Computed values

hybrid DFT (HSE06) run on O vacancy near the amorphous SiO₂/β-Ga₂O₃(2̄01) interface, 3.0 Å into the amorphous SiO2 from interface 1, at a site bonded to 2 Si (remark: one site in one model; one charge is only metastable; not converged with the cell's size; this method missed its lab check) finished: E(+2/+1) − EV(β-Ga₂O₃) = 4.32 eV, transition level below conduction band of β-Ga2O3 (+2/+1) = -0.13 eV, ε(+2/+1) − E_VBM, a-SiO₂ = 5.09 eV, energy from the +2/+1 transition level up to the amorphous SiO₂ CBM = 2.38 eV
DFT (r2SCAN) run on O vacancy with added S near the interface of amorphous Al₂O₃ on β-Ga₂O₃(2̄01), 1.1 Å into the amorphous Al2O3 from interface 1 (remark: one site in one model; a metastable level in HSE06; the passivant doesn't stay bonded at the defect; includes a wider rearrangement of the stack; the same calculation in HSE06 missed its lab check) finished: E(+4/+3) − EV(β-Ga₂O₃) = 1.59 eV